DFT results

compound; symmetry; case; method; result
NbPdP₈; C2; -; r²SCAN; net spin moment 0.00 μ_B/atom
Rb₂TeSe₄; C2/m; gap: G0W0, wavelength: 589, thickness: 500; an independent-particle absorption spectrum (r²SCAN+rVV10, shifted to G0W0's gap); "calculated offset of the absorption edge above E_g 0.12 eV; n(589 nm) 3.35; birefringence Δn at 589 nm 0.375"
ZrVCrTl; F-43m; -; r²SCAN+rVV10; "density 9.06 g cm⁻³; E_hull (compound itself excluded from the hull) 51 meV per atom; cohesion energy 4.30 eV per atom"
MnFe₂TcO₆; R3; -; r²SCAN+U; "maximum local magnetic moment 4.04 Bohr magnetons; net magnetization 0.22 T"
Sc₆RuRhAl; Immm; -; r²SCAN; net spin moment 0.00 μ_B/atom
half-Heusler MnPdSb; -; transition: Curie; GGA-PBE; "magnetic disordering energy 142 meV per spin; local magnetic moment size in the magnetically disordered state relative to the ordered state 101 %; change in pressure from ordered to disordered local moments 0.7 GPa"
Cu₃NbTe₃S; R3m; -; HSE; calculated bandgap 1.44 eV
NbMnP; Pnma; -; r²SCAN; volume per atom 13.5 Å³/atom